* substrate-free Hf0.5Zr0.5O2 film 5 cation layers thick, cut parallel to the (111) plane of the monoclinic P21/c crystal, Hf/Zr alternating plane by plane, after adsorption of 1 HCl per side per 49 Å² cell: r2SCAN+rVV10 (remark: not checked against measurements) surface energy per unit area (mean of both faces, relative to the crystal and free HCl at 0 K) 0.97 J/m2, E − E_ref (ref.: bulk monoclinic P21/c with isolated HCl at 0 K) 296.4 meV per cation, ΔE per adsorbed HCl with respect to the clean film (negative when adsorption is favored) -2.061 eV
* substrate-free HfO2 film 8 cation layers thick, cut parallel to the (110) plane of the monoclinic P21/c crystal, clean slab with optimized in-plane lattice vectors, areas as cleaved: LDA on r2SCAN+rVV10 geometries (remark: not checked against measurements) surface energy per unit area (mean of both faces) 1.70 J/m2, total energy relative to the bulk m-phase (P21/c) 501.0 meV per cation, magnitude of the vacuum-level offset between the two faces 0.01 eV
* unsupported slab model of β-Ga2O3(-201) built from 6 cation layers of the C2/m crystal, 2 NH3 adsorbed per side per 45 Å², (2×1) surface unit cell, indices of the 12.2 × 3.0 × 5.8 Å bulk cell: r2SCAN+rVV10 (remark: not checked against measurements) surface energy per unit area (mean of both faces, relative to the crystal and free NH3 at 0 K) 0.35 J/m2, energy relative to the bulk β (C2/m) phase and free NH3 at 0 K 80.8 meV per cation, ΔE per adsorbed NH3 with respect to the clean film (negative when adsorption is favored) -1.322 eV
* VAl3 (space group I4/mmm), (101) surface, outer planes as cut: Al/Al/Al/V at depths of 0.0/0.9/1.7/2.6 Å, axes: 3.8 × 3.8 × 8.3 Å: rev-vdW-DF2 (remark: not checked against measurements) surface energy per unit area (at mid-range chemical potentials) 1.78 J/m2, surface energy per unit area (Al-poor limit) 2.02 J/m2, surface energy per unit area (Al-rich limit) 1.53 J/m2